Computed values

Ni6Cu4AlGa (No. 12)
functional: PBEsol
remark: doubtful: the cell and its end members may not have kept one structure
formation energy referenced to the P-3m1 phases of Ni3Cu2Ga and Ni3Cu2Al: -0.172 meV atom⁻¹